First-principles data

Calculations on an As substitutional on C (As_C) in CSi3 (P-4m2) (25% As doping) with PBEsol yield a DOS within ~0.4 eV of E_F of 0.156 states/eV per atom.
Calculations on a neutral Al vacancy (next to 6 Al and 4 Pt) in Pt2CuAl6 (P-3m1) (36-atom cell) with r2SCAN yield a DOS within ~0.4 eV of E_F of 0.339 states/eV per atom.
Calculations on neutral interstitial C (C_i) in Al2Cu (P-3m1) (27-atom host supercell) with LDA yield a DOS within ~0.4 eV of E_F of 0.294 states/eV per atom.
Calculations on a Li substitutional on Mg (Li_Mg) in Mg2Sc (P63/mmc) (sublattice concentration 1/16) with PBEsol yield a DOS within ~0.4 eV of E_F of 1.063 states/eV per atom.
With LDA, we obtain for Ag substituting for Ni in PtNi2 (P-3m1) (under -3% of biaxial strain in the (0001) plane ({111} on the underlying cubic axes), 5.56% Ag) a DOS within ~0.4 eV of E_F of 1.443 states/eV per atom, a spin polarization around the Fermi energy of -56.24 %, a net spin magnetic moment per cell of 12.38 Bohr magnetons and a maximum atom-resolved spin moment of 0.688 Bohr magnetons.
With PBE+SOC, we obtain for TiIn (Imma) a DOS within ~0.4 eV of E_F of 0.841 states/eV per atom.
With LAK, we obtain for Al2Sb2TiZr (F222) a DOS within ~0.4 eV of E_F of 0.396 states/eV per atom.
With r2SCAN, we obtain for a neutral Al monovacancy (V_Al) in AlBMo MAB phase (30-atom host supercell) a DOS within ~0.4 eV of E_F of 0.228 states/eV per atom.
With PBE, we obtain for HfZrC2 (P4/mmm) a DOS within ~0.4 eV of E_F of 0.148 states/eV per atom.
With LDA, we obtain for an As substitutional on Pb (As_Pb) in PbSiSn2 (P21/m) (sublattice concentration 1/8) a DOS within ~0.4 eV of E_F of 0.150 states/eV per atom.
With PBEsol, we obtain for N2TiZr (R-3m) a DOS within ~0.4 eV of E_F of 0.380 states/eV per atom.
With LAK, we obtain for ThCr2Si2-type As2BaRh2 a DOS within ~0.4 eV of E_F of 0.657 states/eV per atom.
With PBEsol, we obtain for a Pb substitutional on Ta (Pb_Ta) in NbP3TaW (P3m1) (sublattice concentration 1/4) a DOS within ~0.4 eV of E_F of 0.440 states/eV per atom.
Calculations on a neutral N monovacancy (v_N) (next to 3 Nb and 3 V) in N3NbTaV (P3m1) (24-atom host supercell) with PBE yield a DOS within ~0.4 eV of E_F of 0.367 states/eV per atom, a spin polarization around the Fermi energy of 12.35 %, a net spin magnetic moment per cell of 0.925 Bohr magnetons and a maximum atom-resolved spin moment of 0.282 Bohr magnetons.
With PBE, we obtain for a neutral Hf vacancy (site 1 of 2) in Hf2Ti2CN3 (Pmm2) (32-atom cell) a DOS within ~0.4 eV of E_F of 0.309 states/eV per atom.
With MS2, we obtain for an Al substitutional on B (Al_B) in lanthanum hexaboride (Pm-3m) (8.33% Al doping) a DOS within ~0.4 eV of E_F of 0.141 states/eV per atom.
Calculations on O6RuSr2Zr (I4/m) with PBEsol yield a DOS within ~0.4 eV of E_F of 0.290 states/eV per atom, a spin polarization around the Fermi energy of -68.98 % and a maximum atom-resolved spin moment of 1.062 Bohr magnetons.
Calculations on neutral interstitial H (H_i) in bcc lithium (54-atom host supercell) with PBE yield a DOS within ~0.4 eV of E_F of 0.471 states/eV per atom.
With r2SCAN, we obtain for CInNbSc (P63mc) a DOS within ~0.4 eV of E_F of 0.331 states/eV per atom.
Calculations on an Al substitutional on Si (Al_Si) (site 5 of 7) in Co3GePt5Si7 (Pm) (14.3% Al doping) with PBEsol yield a DOS within ~0.4 eV of E_F of 0.265 states/eV per atom.
Calculations on LiO4Ti2 (Imm2) with r2SCAN yield a DOS within ~0.4 eV of E_F of 0.218 states/eV per atom.
Calculations on neutral interstitial Al (Al_i) in hcp aluminum (P63/mmc) (48-atom host supercell) with PBEsol (remark: doubtful) yield a DOS within ~0.4 eV of E_F of 0.439 states/eV per atom.
Calculations on a Sr substitutional on Th (Sr_Th) (14-fold site) in Al2Th3 (P4/mbm) (sublattice concentration 1/18) with r2SCAN (remark: doubtful: the cell's symmetry or starting geometry may have kept it from a lower structure) yield a DOS within ~0.4 eV of E_F of 1.023 states/eV per atom.
Calculations on a neutral Al monovacancy (V_Al) (site 1 of 7) in Al4W (P1) (30-atom host supercell) with r2SCAN (remark: doubtful) yield a DOS within ~0.4 eV of E_F of 0.394 states/eV per atom.
With revPBE, we obtain for Si8TaTi2V (C222) a DOS within ~0.4 eV of E_F of 0.313 states/eV per atom.
Calculations on a Sb substitutional on Sn (Sb_Sn) in GeSe6Sn2 (P-3m1) (sublattice concentration 1/8) with rev-vdW-DF2 (remark: doubtful: the average over energy may be far from the value at the Fermi level itself, and can even change the other way) yield a DOS within ~0.4 eV of E_F of 0.274 states/eV per atom.
Calculations on a P substitutional on As (P_As) in AlAsInSb (R3m) (sublattice concentration 1/7) with PBEsol yield a DOS within ~0.4 eV of E_F of 0.072 states/eV per atom.
With TPSS, we obtain for Bi substituting for Ti in rock-salt TiN (Fm-3m) (1 in 16) a DOS within ~0.4 eV of E_F of 0.374 states/eV per atom.
With PBEsol, we obtain for HfN2Ti (Pmmn) a DOS within ~0.4 eV of E_F of 0.351 states/eV per atom.
Calculations on an As substitutional on S (As_S) (next to 3 Zr) in PtS2Se2Zr (P3m1) (sublattice concentration 1/8) with r²SCAN+D3(BJ) yield a DOS within ~0.4 eV of E_F of 0.177 states/eV per atom.
With PBE, we obtain for a Zn substitutional on Si (Zn_Si) (next to 1 Mo, 5 Pt and 2 Si) in MoPt2Si3 (Pmc21) (sublattice concentration 1/12) a DOS within ~0.4 eV of E_F of 0.219 states/eV per atom.
Calculations on a neutral Pd monovacancy (V_Pd) in orthorhombic palladium diselenide (Pbca) (24-atom host supercell) with optB88-vdW yield a DOS within ~0.4 eV of E_F of 0.590 states/eV per atom.